Calculations on Bi4SOSe2Cl4 [Cm] with DD-RSH-CAM yield a theoretical smallest direct gap of 2.512 eV. With HSE06, we obtain for Al2GaAs2Sb [Imm2] ((010)-plane biaxial strain: +2.4%) a theoretical smallest direct gap of 1.592 eV. With PBE0, we obtain for Sn3Ge3Se2Te4 [Cm] (P = 6 GPa) a theoretical smallest direct gap of 0.564 eV. Calculations on IrNaS2 [R-3m] with HSE06 yield a theoretical smallest direct gap of 2.300 eV and a hole mass (harmonic mean over directions) of 0.955 m_e. With BEEF-vdW, we obtain for LaSeO3H [P2_1/m] a theoretical smallest direct gap of 2.804 eV. Calculations on La2CaSe4 [Fd-3m] (lattice parameters set to SrLa2Se4 values) with HSE06 yield a theoretical smallest direct gap of 3.156 eV. With GLLB-SC, we obtain for elpasolite-type AlNaCs2F6 ((001)-plane biaxial strain: -1%) a theoretical smallest direct gap of 12.61 eV. With HSE06, we obtain for Be6CdS7 [R3m] a theoretical smallest direct gap of 2.810 eV and a hole mass (harmonic mean over directions) of 0.712 m_e. Experiment gives unstrained BeSe (zincblende, F-43m) a smallest direct gap of 5.5 eV (direct gap at zone centre). Calculations on B3 BeSe ((110)-plane biaxial strain: -1.6%) with DD-RSH-CAM yield a theoretical smallest direct gap of 5.843 eV. With EV93, we obtain for PbHg4S4Se [R3m] a theoretical smallest direct gap of 0.434 eV. Calculations on Bi3SbSe3Te3 [R3m] with HSE06+D3(BJ) yield a theoretical smallest direct gap of 0.686 eV. Calculations on SnPbSSe [R3m] with r²SCAN+SOC yield a theoretical smallest direct gap of 0.198 eV.